Calculated properties

1. AgBi₂Se₃Cl (P2₁/m, No. 11): AMSET without the carriers' screening of phonons (r²SCAN's bands fitted to HSE06's, with spin-orbit coupling) share of polar phonons in the pure crystal's scattering of electrons at 900 K 95 %, ratio of the best axis's peak power factor with electrons at 900 K by AMSET to the worst axis's at that doping 6.4, peak power factor with electrons at 900 K by AMSET along the best axis 12.1 μW/(cm K²), conductivity with 10¹⁹ electrons per cm³ at 900 K by AMSET 12 S/cm, mobility with 10¹⁹ electrons per cm³ at 900 K by AMSET 7 cm²/(V s)
2. lead hexathiohypodiphosphate (P2₁/c, No. 14): r²SCAN's bands fitted to HSE06's (with spin-orbit coupling) band gap of the bands used, in HSE06 with spin-orbit coupling 2.61 eV
3. Sr₆CdZr(BO₃)₆ (R3̄, No. 148): r²SCAN, from the elastic constants longitudinal sound speed of a polycrystal 5.45 km/s, shear sound speed of a polycrystal 3.05 km/s, Debye temperature from the elastic constants 431 K
4. BiGeTe₃ (P3̄1m, No. 162): r²SCAN+rVV10 lattice thermal conductivity along a at 300 K by the Boltzmann equation in r2SCAN 2.53 W/(m K), lattice thermal conductivity along b at 300 K by the Boltzmann equation in r2SCAN 2.53 W/(m K), lattice thermal conductivity along c at 300 K by the Boltzmann equation in r2SCAN 0.87 W/(m K), free path beyond which half of the heat is carried at 300 K by the Boltzmann equation in r2SCAN 44.7 nm, mean lattice thermal conductivity with one isotope of each element at 300 K by the Boltzmann equation in r2SCAN 1.99 W/(m K), share of the heat-carrying phonons' scattering that is by four-phonon collisions at 300 K by the Boltzmann equation in r2SCAN 8.7 %
5. Cu3NbTe3S (R3m): Boltzmann equation in r²SCAN share of the lattice thermal conductivity that is tunnelling between modes at 300 K by the Boltzmann equation in r2SCAN 0.79 %, ratio of the best direction's lattice thermal conductivity to the worst's at 300 K by the Boltzmann equation in r2SCAN 1.00, lattice thermal conductivity in its worst direction at 300 K by the Boltzmann equation in r2SCAN 5.48 W/(m K), mean width of the phonons, as a share of their frequency, in r2SCAN at 300 K 1.5 %, mean lattice thermal conductivity in r2SCAN at 300 K 5.5 W/(m K)
6. Pd₃Sn₂As (Cmc2₁, No. 36): r2SCAN density 9.23 g/cm³, energy above competing phases 27 meV/atom, cohesive energy 4.06 eV/atom, states at Fermi level 0.31 per eV per atom
7. Y4Ni2InSi4 (C2/m): r²SCAN+rVV10 formation energy -0.9 eV/atom
8. BaMg₂S₃ (Immm, No. 71): HSE06 theoretical band gap 2.9 eV
9. MgNiTe2 (P-3m1): r2SCAN volume 23 Å³/atom
10. Na₈SnO₆ (P6₃cm, No. 185): r2SCAN bulk modulus 52 GPa
11. Mg₂Ge₃O₈ (C2/m, No. 12): HSE06, on the structure from r²SCAN electronic permittivity in HSE06 3.20
12. Li₂ZnSiSe₄ (I4̄2m, No. 121): r²SCAN+rVV10 density 3.98 g/cm³, energy above competing phases 23 meV/atom, cohesive energy 3.52 eV/atom
13. La5Te4I (R-3m): r²SCAN+rVV10 net magnetic moment 0.0 μB/atom
14. Rb₃TbI₆ (C2, No. 5): HSE06 (remark: 4f levels left out) theoretical least direct gap 4.63 eV
15. Pd13Se2 (P-1): r2SCAN shear modulus 25 GPa, Young's modulus 70 GPa
16. BaCaMgP₂ (Cmc2₁, No. 36): HSE06 theoretical band gap 1.8 eV